Calculated properties

We ran AM05 on BaSrAgBi (F-43m, no. 216) and found that its bulk modulus K is 31 GPa.
When MgSbTe2Br (C2/m, no. 12) is calculated with PBEsol, the bulk modulus K is 25 GPa.
When Al4SnSb (P4/mmm, no. 123) is calculated with HSE06, the bulk modulus K is 58 GPa.
We ran PBEsol on Pt2Cu3Ag3 (Fmmm) and found that its bulk modulus K is 173 GPa.